Compound & Symmetry & Case & Theory & Mean NN distance [Å] & Smallest first-neighbour distance of vanadium [Å] & d$_{max}$ from V to its first coordination shell [Å] \\
\hline
V$_2$Mo$_2$S$_7$Se & Pm, No. 6 & -3% uniaxial strain along [001], other dimensions held & PBE+D3(BJ) & 2.373 & 2.336 & 2.343 \\